* amorphous In-Zn mixed oxide with a molar In-to-Zn ratio of 1:3, In atom (with a share of the trapped electrons; neighbours O at 2.12, 2.24, 2.31, 2.33 and 2.33 Å; nearest metal Zn at 2.84 Å; 2.01 Å from the defect) at an O vacancy (charge 0; the missing O was bonded to 3 In and 1 Zn; nearest metals In at 2.0 Å, In at 2.0 Å, In at 2.7 Å, Zn at 2.7 Å and Zn at 2.9 Å): r²SCAN (remark: such values missed their lab check, which had only other elements; a learned potential made the glass; it may ionize in a larger cell) C_Q(¹¹⁵In) -166 MHz, asymmetry parameter η of the electric field gradient tensor 0.55
* amorphous In-Ga-Zn oxide (In:Ga:Zn = 4:1:1), In atom (bonded to 6 O at 2.13 to 2.22 Å), defect-free, quenched sample 2: r²SCAN with semicore states (remark: such values missed their lab check, which had only other elements; a learned potential made the glass) C_Q(¹¹⁵In) 140 MHz
* amorphous In-Ga mixed oxide with a molar In-to-Ga ratio of 1:2, In atom (with a share of the trapped electrons; neighbours O at 2.01, 2.10 and 2.22 Å; nearest metal Ga at 2.49 Å; 2.19 Å from the defect) at an O vacancy (charge 0; the missing O was bonded to 1 In and 2 Ga; nearest metals Ga at 1.6 Å, Ga at 1.8 Å, In at 2.2 Å, Ga at 3.2 Å and Ga at 3.5 Å): LAK on r²SCAN geometries (remark: such values missed their lab check, which had only other elements; a learned potential made the glass) C_Q(¹¹⁵In) -493 MHz, asymmetry parameter η of the electric field gradient tensor 0.30
* a-In–Ga–Zn–O with cation ratio In:Ga:Zn = 10:1:1, In atom (bonded to 5 O at 2.05 to 2.26 Å), defect-free, melt-quenched sample 2: r²SCAN (remark: such values missed their lab check, which had only other elements; a learned potential made the glass) C_Q(¹¹⁵In) -231 MHz, asymmetry parameter η of the electric field gradient tensor 0.21